We ran HSE06 on a substitutional As impurity at the N site neighboring a substitutional Mn impurity at the Ga site in wurtzite GaN (charge 0, spin 2, about C3v symmetry, nucleus: Ga with 4 N at 1.94 to 2.01 Å, 4.55 Å from the atom with the most spin) (remark: the isotropic part lacks core polarization) and found that its gallium-69 contact hyperfine constant is 5.87 MHz and its ⁶⁹Ga anisotropic hyperfine parameter b (A∥ = a + 2b) is 0.37 MHz. When In on Ga's site next to Mg on Ga's site in β-Ga2O3 in C2/m (charge 0, spin 1/2, on the Ga site with 6 O at a mean 2.00 Å and the Ga site with 6 O at a mean 2.00 Å, about C1 symmetry, nucleus: Ga with 6 O at 1.93 to 2.09 Å, 2.09 Å from the atom with the most spin) is calculated with DD-PBE0 on HSE06 geometries (remark: the isotropic part lacks core polarization), the gallium-69 contact hyperfine constant is -40.7 MHz and the ⁶⁹Ga anisotropic hyperfine parameter b (A∥ = a + 2b) is 0.32 MHz. When a substitutional Na impurity at the Ga site in zinc blende AsGa in No. 216 (charge -1, spin 1/2, about C3v symmetry, nucleus: Ga with 4 As at 2.45 to 2.46 Å, 4.2 Å from the atom with the most spin, mean of 3 alike) is calculated with DD-PBE0 on HSE06 geometries (remark: the isotropic part lacks core polarization), the gallium-69 contact hyperfine constant is -7.45 MHz and the ⁶⁹Ga anisotropic hyperfine parameter b (A∥ = a + 2b) is -0.33 MHz.